First-principles data

Si/Si0.125Ge0.875 on Si0.75Ge0.25(110) by HSE06 + SOC => conduction band lineup (Si₀.₁₂₅Ge₀.₈₇₅ measured from Si) 0.317 eV, valence band lineup (Si measured from Si₀.₁₂₅Ge₀.₈₇₅) -0.821 eV, calculated band gap of Si 1.052 eV, calculated band gap of Si₀.₁₂₅Ge₀.₈₇₅ 0.549 eV
Ge₀.₂₁₈₇₅Si₀.₇₈₁₂₅–Sn₀.₁₂₅Si₀.₈₇₅ heterointerface grown on Si₀.₇₅Ge₀.₂₅(001) by HSE06 + SOC => conduction band lineup (Sn0.125Si0.875 measured from Ge0.21875Si0.78125) -0.057 eV, valence band lineup (Ge0.21875Si0.78125 measured from Sn0.125Si0.875) -0.245 eV, calculated band gap of Ge0.21875Si0.78125 1.023 eV, calculated band gap of Sn0.125Si0.875 0.721 eV
In₀.₇₅Al₀.₁₂₅Ga₀.₁₂₅P–GaAs heterointerface grown on GaAs(001) by HSE06 + SOC => conduction band lineup (GaAs measured from In₀.₇₅Al₀.₁₂₅Ga₀.₁₂₅P) -0.051 eV, valence band lineup (In₀.₇₅Al₀.₁₂₅Ga₀.₁₂₅P measured from GaAs) -0.440 eV, calculated band gap of In₀.₇₅Al₀.₁₂₅Ga₀.₁₂₅P 1.795 eV, calculated band gap of GaAs 1.304 eV
β-Ga₁.₂₅Al₀.₇₅O₃–β-AlGa₀.₅In₀.₅O₃ heterointerface grown on β-Ga₂O₃(001) by a dielectric-dependent hybrid + SOC => conduction band lineup (β-AlGa0.5In0.5O3 measured from β-Ga1.25Al0.75O3) -0.455 eV, calculated band gap of β-Ga1.25Al0.75O3 5.714 eV, calculated band gap of β-AlGa0.5In0.5O3 5.142 eV
Cd₀.₉₃₇₅Mg₀.₀₆₂₅Se₀.₄₃₇₅Te₀.₅₆₂₅–Cd₀.₂₅Mg₀.₇₅S₀.₁₈₇₅Te₀.₈₁₂₅ heterointerface grown on Zn₀.₆₂₅Cd₀.₃₇₅Te(001) by HSE06 + SOC => conduction band lineup (Cd₀.₂₅Mg₀.₇₅S₀.₁₈₇₅Te₀.₈₁₂₅ measured from Cd₀.₉₃₇₅Mg₀.₀₆₂₅Se₀.₄₃₇₅Te₀.₅₆₂₅) 0.765 eV, valence band lineup (Cd₀.₉₃₇₅Mg₀.₀₆₂₅Se₀.₄₃₇₅Te₀.₅₆₂₅ measured from Cd₀.₂₅Mg₀.₇₅S₀.₁₈₇₅Te₀.₈₁₂₅) 0.337 eV, calculated band gap of Cd₀.₉₃₇₅Mg₀.₀₆₂₅Se₀.₄₃₇₅Te₀.₅₆₂₅ 1.233 eV, calculated band gap of Cd₀.₂₅Mg₀.₇₅S₀.₁₈₇₅Te₀.₈₁₂₅ 2.335 eV
InAs0.1875P0.8125/InAs0.4375P0.5625 on InP(110) by HSE06 + SOC => conduction band lineup (InAs₀.₄₃₇₅P₀.₅₆₂₅ measured from InAs₀.₁₈₇₅P₀.₈₁₂₅) -0.088 eV, valence band lineup (InAs₀.₁₈₇₅P₀.₈₁₂₅ measured from InAs₀.₄₃₇₅P₀.₅₆₂₅) -0.173 eV, calculated band gap of InAs₀.₁₈₇₅P₀.₈₁₂₅ 1.180 eV, calculated band gap of InAs₀.₄₃₇₅P₀.₅₆₂₅ 0.919 eV
SrHfO₃–SrTi₀.₅Zr₀.₅O₃ heterointerface grown on SrHfO₃(001) by a dielectric-dependent hybrid + SOC (remark: this method failed a lab check: barrier for electrons) => conduction band lineup (SrTi0.5Zr0.5O3 measured from SrHfO3) -1.638 eV
InAs–AlSb₀.₈₇₅As₀.₁₂₅ heterointerface grown on GaSb(001) by HSE06 + SOC => conduction band lineup (AlSb0.875As0.125 measured from InAs) 1.377 eV, valence band lineup (InAs measured from AlSb0.875As0.125) -0.131 eV, calculated band gap of InAs 0.263 eV, calculated band gap of AlSb0.875As0.125 1.508 eV
Ga₀.₁₂₅Al₀.₈₇₅As–Al₀.₆₂₅In₀.₃₇₅P heterointerface grown on AlP₀.₈₁₂₅Sb₀.₁₈₇₅(001) by HSE06 + SOC => conduction band lineup (Al0.625In0.375P measured from Ga0.125Al0.875As) -0.052 eV, valence band lineup (Ga0.125Al0.875As measured from Al0.625In0.375P) 0.373 eV, calculated band gap of Ga0.125Al0.875As 1.876 eV, calculated band gap of Al0.625In0.375P 2.197 eV
InSb₀.₃₇₅P₀.₆₂₅–InSb₀.₅P₀.₅ heterointerface grown on GaSb(001) by HSE06 + SOC => conduction band lineup (InSb0.5P0.5 measured from InSb0.375P0.625) 0.059 eV, valence band lineup (InSb0.375P0.625 measured from InSb0.5P0.5) -0.107 eV, calculated band gap of InSb0.375P0.625 0.531 eV, calculated band gap of InSb0.5P0.5 0.483 eV
In0.375Al0.625As/In0.4375Al0.5625As0.875P0.125 on InP(001) by HSE06 + SOC => conduction band lineup (In₀.₄₃₇₅Al₀.₅₆₂₅As₀.₈₇₅P₀.₁₂₅ measured from In₀.₃₇₅Al₀.₆₂₅As) -0.042 eV, valence band lineup (In₀.₃₇₅Al₀.₆₂₅As measured from In₀.₄₃₇₅Al₀.₅₆₂₅As₀.₈₇₅P₀.₁₂₅) 0.027 eV, calculated band gap of In₀.₃₇₅Al₀.₆₂₅As 1.611 eV, calculated band gap of In₀.₄₃₇₅Al₀.₅₆₂₅As₀.₈₇₅P₀.₁₂₅ 1.596 eV
AgNb₀.₅Ta₀.₅O₃–KNbO₃ heterointerface grown on SrTiO₃(001) by a dielectric-dependent hybrid + SOC (remark: this method failed a lab check: barrier for electrons) => conduction band lineup (KNbO3 measured from AgNb0.5Ta0.5O3) -0.390 eV